Simulation summary

Crystal; Case; Theory; Remark; Result
dissociative attachment process e + GeI₄ → I⁻ + GeI₃ in the gas phase; -; ωB97M-V//ωB97X-D3(BJ); not checked against measurements; thermochemical threshold at 0 K -0.72 eV
non-crystalline InGaZnO₄; "In atom (bonded to 5 O; 3.45 Å from the defect) at an O vacancy (charge 0; the missing O was bonded to 2 Ga and 1 Zn; nearest metals Ga at 1.4 Å, Ga at 1.5 Å, Zn at 2.8 Å, In at 2.9 Å and In at 3.4 Å)"; LAK on r2SCAN geometries; "such values missed their lab check, which had only other elements; a learned potential made the glass; includes a lasting rearrangement of the glass"; C_Q (e²qQ/h) of ¹¹⁵In -129 MHz
rutile-type TiO₂ with 2 substitutional In on the Ti sublattice and 1 vacancy on the O sublattice per 12-formula-unit cell; lowest arrangement found, stress-free, space group Pm; DD-PBE0 on r2SCAN+rVV10 geometries; "not checked against measurements; the rutile cell can't hold a distortion that may lower it"; calculated Eg 3.41 eV
Y in place of Al paired with O in place of N at the 180° domain wall on (10-10) in wurtzite AlN; the zigzag inversion boundary IDB*, charge +1, defect at (0.333, 0.667, 0) and (0.333, 0.667, -0.5) of the non-polar parent's cell, one defect per 93 Å² of wall, wall moving held flat; HSE06 on r2SCAN+rVV10 geometries; "not checked against measurements; uncorrected for its images' field, which can attract the wall"; "easier-direction activation barrier for a domain-wall step across the defect 3.555 eV; energy barrier for the DW to step through the point defect, hard direction of motion 3.763 eV; overall activation energy for the domain wall to cross the defect, easier direction 3.743 eV; overall energy barrier for the domain wall to pass the defect, harder direction 3.763 eV"
gas-phase reaction As(OEt)3 + NH3 → As(NH2)(OEt)2 + EtOH; -; transition-state theory on CCSD(T)//PBE0-D3(BJ); "not checked against measurements; the barrier from the reactants' complex may be much higher"; "decadic logarithm of the rate per molecule (s⁻¹) at T = 200 °C with 100 Pa of the co-reactant -9.1; decadic logarithm of the rate per molecule (s⁻¹) at T = 300 °C with 100 Pa of the co-reactant -7.2; decadic logarithm of the rate per molecule (s⁻¹) at T = 400 °C with 100 Pa of the co-reactant -5.8"
clean W(110); "tetrakis(dimethylamido)hafnium adsorbed on a full inhibitor layer of 1,2,4-triazole (bound by triazole → C2H3N3*; 2.7 per nm²), less one molecule per cell,, 1.48 nm² cell"; transition-state theory on r2SCAN+rVV10; "not checked against measurements; with estimated vibrations"; "kB T² d ln k_des/dT for molecular desorption at 250 °C 2.13 eV; log10 of the pre-exponential factor for molecular desorption in s⁻¹ at 250 °C 23.7; log10[k_des,mol (s⁻¹)] at 150 °C -1.7; log10[k_des,mol (s⁻¹)] at 250 °C 3.2; log10[k_des,mol (s⁻¹)] at 350 °C 6.4"
Ge(001)-(2×1) with all other surface sites capped by H; reaction SbH3(g) → SbH2* + H* (dissociative adsorption) at the two atoms of one dimer (bare Ge and bare Ge), 2.56 nm² cell; HSE06-D3(BJ)//r2SCAN+rVV10; not checked against measurements; "adsorption energy of the reactant before it reacts (negative values mean binding) -0.95 eV; reaction energy with the separated reactants as the zero of energy, to the product -2.26 eV"
α-cristobalite SiO₂(101) with a single-silanol density of 4.9 nm⁻²; "band of the rock of CH3 bonded to N (the 2nd highest in wavenumber of 3 such; one mode per cell) at the reacting site after the step O-Hf(C5H5)(NMe2)2* → O-HfH(C5H5)(NMe2)* + MeN=CH2 (earlier: HfCp(NMe2)3 binds at O-H and loses NMe2 as HNMe2), 1.6 nm² cell"; rev-vdW-DF2; "not checked against measurements; the product may have lower forms"; IR intensity per cell with the field normal to the surface 0.0 km/mol